DFT results

Task: estimate the PBE+D3(BJ) result for a neutral S vacancy (site 3 of 3) in NbWS3Se (space group P3m1) (24-atom cell).
Answer: average outward breathing displacement of the defect's nearest neighbours -0.044 Å and displacement d_max of the most displaced host atom 0.048 Å

Q: What does DFT-PBEsol give for a neutral vacancy on the K sublattice (V_K) in KBe2BO3F2 (space group R32) (36 atoms/cell)?
A: The average outward breathing displacement of the defect's nearest neighbours is 0.187 Å and the displacement d_max of the most displaced host atom is 0.198 Å.

Q: What does DFT-PBEsol give for a neutral vacancy on the Sn sublattice (V_Sn) in sodium orthostannate (space group P-1) (36 atoms/cell)?
A: The average outward breathing displacement of the defect's nearest neighbours is 0.237 Å and the displacement d_max of the most displaced host atom is 0.439 Å.

Task: estimate the DFT-PBE result for a neutral vacancy on the Hf sublattice (V_Hf) in δ-hafnium(III) nitride (32 atoms/cell).
Answer: average outward breathing displacement of the defect's nearest neighbours 0.054 Å and displacement d_max of the most displaced host atom 0.054 Å

Task: estimate the DFT-PBEsol result for a neutral N-on-S antisite in CdZnC4N4S4 (space group I-4) (28-atom cell).
Answer: average outward breathing displacement of the defect's nearest neighbours -0.030 Å and displacement d_max of the most displaced host atom 0.225 Å

Task: estimate the DFT-PBEsol result for a neutral In-on-Li antisite in InLiO (space group P4/mmm) (24-atom cell).
Answer: average outward breathing displacement of the defect's nearest neighbours 0.021 Å and displacement d_max of the most displaced host atom 0.085 Å

Task: estimate the DFT-PBEsol result for a neutral O vacancy (site 1 of 2) in ZnSnO3 (space group R32) (40-atom cell).
Answer: average outward breathing displacement of the defect's nearest neighbours 0.003 Å and displacement d_max of the most displaced host atom 0.224 Å

Task: estimate the DFT-PBE result for a neutral vacancy on the Sn sublattice (V_Sn) in magnesium tin nitride (space group P-6m2) (32 atoms/cell).
Answer: average outward breathing displacement of the defect's nearest neighbours 0.108 Å and displacement d_max of the most displaced host atom 0.154 Å

Q: What does DFT-PBE give for a neutral vacancy on the Co sublattice (V_Co) in cobalt nickel silicide Co2NiSi6 (space group P-3m1) (36 atoms/cell)?
A: The average outward breathing displacement of the defect's nearest neighbours is -0.064 Å and the displacement d_max of the most displaced host atom is 0.188 Å.

Task: estimate the DFT-r2SCAN result for a neutral vacancy on the Se sublattice (V_Se) in stannite CuZn2InSe4 (32 atoms/cell).
Answer: average outward breathing displacement of the defect's nearest neighbours 0.024 Å and displacement d_max of the most displaced host atom 0.794 Å

Task: estimate the DFT-PBE result for a neutral S vacancy (site 3 of 5) in Cd4Zn2S5Se (space group P1) (24-atom cell).
Answer: average outward breathing displacement of the defect's nearest neighbours -0.224 Å and displacement d_max of the most displaced host atom 0.778 Å

Task: estimate the DFT-PBEsol result for a neutral vacancy on the In sublattice (V_In) in In2PAs (space group P-4m2) (32 atoms/cell).
Answer: average outward breathing displacement of the defect's nearest neighbours -0.383 Å and displacement d_max of the most displaced host atom 0.493 Å